When tellurium replacing sulfur (Te_S) (site 4 of 4) in MgPb6S7 (P-1) (1/14 substitution) is calculated with AM05 (remark: doubtful: it includes the strain energy of another functional's geometry), the substitution energy is 0.7 eV. When iodine replacing selenium (I_Se) (next to 2 Hg and 2 Zn) in HgZn2SSe2 (Imm2) (1/10 substitution) is calculated with PET-OMat-S (machine-learned potential), the substitution energy is 0.5 eV. When cadmium replacing niobium (Cd_Nb) in cubic perovskite BaNbO3 (Pm-3m) (1/8 substitution) is calculated with MACE-MPA-0 (machine-learned potential), the substitution energy is 2.6 eV. When La substituting for Ba in Ba2NiOsO6 (Fm-3m) (1 in 8) is calculated with vdW-DF-cx (remark: doubtful: it includes the strain energy of another functional's geometry), the substitution energy is -1.5 eV. When germanium replacing sulfur (Ge_S) in zinc-blende CdS (1/16 substitution) is calculated with r2SCAN+rVV10 (remark: doubtful: it includes the strain energy of another functional's geometry), the substitution energy is 4.3 eV. When Bi substituting for Mo in MoO3-II (P21/m) (1 in 8) is calculated with rVV10, the substitution energy is 7.7 eV. When lead replacing gallium (Pb_Ga) in Sr6RhGa2 (P31m) (1/6 substitution) is calculated with HSE06, the substitution energy is -0.9 eV. When molybdenum replacing niobium (Mo_Nb) in NbCu2 (P6/mmm) (1/12 substitution) is calculated with PET-MAD-S 1.6 (machine-learned potential), the substitution energy is 0.7 eV. When P substituting for Bi (6-fold site) in BiO2 (C2/c) (1 in 12) is calculated with r2SCAN, the substitution energy is -2.4 eV. We ran MACE-MPA-0 (machine-learned potential) on Ni substituting for Si in Y3FeAl3Si2 (P-62m) (1 in 6) and found that its substitution energy is 0.9 eV. When phosphorus replacing arsenic (P_As) (5-fold site) in La2Pd4GeAs3 (C222) (1/9 substitution) is calculated with HSE06, the substitution energy is -0.1 eV. We ran PBEsol on aluminum replacing palladium (Al_Pd) in TaPd (P4/nmm) (1/16 substitution) and found that its substitution energy is 0.5 eV. We ran LDA on nickel replacing silicon (Ni_Si) in Zr2Si (I4/mcm) (1/8 substitution) and found that its substitution energy is 1.9 eV. We ran optB86b-vdW on antimony replacing polonium (Sb_Po) in Pb2Bi2S3Po2 (P-3m1) (1/8 substitution) (remark: doubtful: it includes the strain energy of another functional's geometry) and found that its substitution energy is 0.9 eV. When niobium replacing molybdenum (Nb_Mo) (site 1 of 3) in WMo7 (R-3m) (1/28 substitution) is calculated with SevenNet-0 (machine-learned potential), the substitution energy is -0.7 eV. We ran optB88-vdW on Ga substituting for Al in TaRuCoAl (F-43m) (1 in 8) (remark: doubtful: it includes the strain energy of another functional's geometry) and found that its substitution energy is 0.7 eV. We ran PET-MAD-S 1.6 (machine-learned potential) on Nb substituting for Mo in A15 Mo3Ge (Pm-3n) (1 in 24) and found that its substitution energy is -0.4 eV. We ran HSE06 on hafnium replacing scandium (Hf_Sc) in Sc4TiAl3 (P4/mmm) (1/16 substitution) and found that its substitution energy is 0.2 eV. When tellurium replacing antimony (Te_Sb) in RbGaSbH (P3m1) (1/9 substitution) is calculated with LDA (remark: doubtful: it includes the strain energy of another functional's geometry), the substitution energy is 0.0 eV. When tantalum replacing zirconium (Ta_Zr) (site 3 of 3) in ScZr5Ru4 (P4/mmm) (1/20 substitution) is calculated with PBEsol, the substitution energy is 0.6 eV. We ran r2SCAN+D3(BJ)-ATM on sulfur replacing chlorine (S_Cl) in Rb2NbCl6 (Fm-3m) (1/24 substitution) and found that its substitution energy is 0.6 eV. When boron replacing silicon (B_Si) (next to 1 Ge, 2 Si and 1 Sn) in Si4Ge3Sn (Cmm2) (1/16 substitution) is calculated with r2SCAN+rVV10 (remark: doubtful: it includes the strain energy of another functional's geometry), the substitution energy is 0.7 eV. When yttrium replacing lanthanum (Y_La) in KLaS2 (R-3m) (1/7 substitution) is calculated with r2SCAN+rVV10, the substitution energy is 0.1 eV. When germanium replacing silicon (Ge_Si) (4-fold site) in Co3Si7 (Im-3m) (1/28 substitution) is calculated with PET-OMat-S (machine-learned potential), the substitution energy is 0.3 eV. When tin replacing aluminum (Sn_Al) in CuHg2AlTe4 (Pmn21) (1/4 substitution) is calculated with WC (remark: doubtful: it includes the strain energy of another functional's geometry), the substitution energy is 1.2 eV. We ran optB88-vdW on tungsten replacing titanium (W_Ti) in Ti2InGa (P4/mmm) (1/16 substitution) (remark: doubtful: it includes the strain energy of another functional's geometry) and found that its substitution energy is 1.5 eV. When silicon replacing lead (Si_Pb) in α-PbO2 (Pbcn) (1/8 substitution) is calculated with PET-OMat-S (machine-learned potential), the substitution energy is -3.8 eV. When phosphorus replacing selenium (P_Se) (site 1 of 2) in ε-InSe (1/16 substitution) is calculated with rev-vdW-DF2 (remark: doubtful), the substitution energy is 1.5 eV. We ran MS1 on Ti substituting for Hf in Hf2Zr3Sb3 (P63/mcm) (1 in 8) (remark: doubtful: it includes the strain energy of another functional's geometry) and found that its substitution energy is -0.2 eV. When iron replacing rhodium (Fe_Rh) (next to 7 Mg, 6 Rh and 1 V) in Mg3VRh4 (R-3m) (1/16 substitution) is calculated with SevenNet-l3i5 (machine-learned potential), the substitution energy is 1.5 eV. When cadmium replacing silver (Cd_Ag) in Sr2Ir3AgSn4 (P-4m2) (1/4 substitution) is calculated with PBEsol, the substitution energy is 0.2 eV. When indium replacing tantalum (In_Ta) in Ba4Ta2O9 (P63/m) (1/4 substitution) is calculated with PBEsol, the substitution energy is 9.7 eV.